## ordered Mg0.5Hg0.5Se5 [#12]
DFT (PBE) results
formation energy per atom: -0.06 eV per atom